We ran DFT (LDA) on the (1 1 0) surface of NbMo₈ intermetallic [#139] (t_film = 6.7 Å) and found that its density of states within about 0.2 eV of the Fermi level is 1.054 states/eV per atom.

We ran DFT-PBEsol on cesium chromium telluride (CsCrTe₂) [#166] and found that its energy of formation is -0.5 eV per atom.

We ran r2SCAN+D3(BJ)-ATM on the (0 0 1) surface of calcium copper oxide (CaCuO₂) [#63] (t_film = 7.7 Å) and found that its electron affinity is 3.6 eV.

We ran PET-OMat-S (machine-learned potential) on the (1 1 0) surface of MgWRh₂ intermetallic [#123] (t_film = 4.0 Å) and found that its surface energy is 2.2 J/m².

We ran optB86b-vdW on Fe₂Ga₃ intermetallic [#164] and found that its density of states within about 0.2 eV of the Fermi level is 0.604 states/eV per atom, its spin polarisation near the Fermi level is -49.36 % and its largest spin moment on one atom is 2.012 μB.

We ran r2SCAN+SOC on a substitutional Al impurity at the B site in nickel boride (NiB) [#15] (1 of 16 replaced) and found that its density of states within about 0.4 eV of the Fermi level is 0.435 states/eV per atom.

We ran DFT-HSE06 on WRh₃ intermetallic [#194] and found that its density of states within about 0.4 eV of the Fermi level is 0.538 states/eV per atom.

When the (1 0 0) surface of cesium nickel chloride (Cs₂NiCl₅) [#107] (t_film = 7.2 Å) is calculated with DFT-HSE06, the surface energy is 0.1 J/m².

We ran HSEsol on Sb₅Se₅S₂(1 0 0) surface [#12] (t_film = 13.1 Å) and found that its density of states within about 0.2 eV of the Fermi level is 0.161 states/eV per atom.

We ran DFT-HSE06 on the (1 1 0) surface of cesium cobalt hydride (Cs₃CoH₆) [#225] (t_film = 12.4 Å) and found that its surface energy is 0.3 J/m².

When a neutral vacant Ca site in calcium nickel antimonide (CaNi₄Sb₂) [#136] (supercell of 28 atoms) is calculated with DFT-r2SCAN, the density of states within about 0.4 eV of the Fermi level is 0.814 states/eV per atom.

We ran DFT-HSE06 on MgCo2AsP [Fmm2] and found that its calculated band gap is 0.0 eV.

We ran DFT-HSE06 on the (110) surface of Rh2Cu5 [C2/c] (8.3 Å film) and found that its work function is 4.7 eV.

When AgInBi [F-43m] is calculated with PET-OMAD-S (machine-learned potential), the bulk modulus is 56 GPa.

When the (112̄0) surface of CaYPt₄Sn₂ intermetallic [#187] (t_film = 11.3 Å) is calculated with r2SCAN+SOC, the density of states within about 0.2 eV of the Fermi level is 0.493 states/eV per atom.

We ran PBEsol+DMFT on a substitutional Mg impurity at the Co site in D019 Co₃W (1 of 18 replaced) and found that its largest lasting moment of a d shell in the paramagnet is 0.255 μB and its largest instantaneous moment of a d shell is 1.472 μB.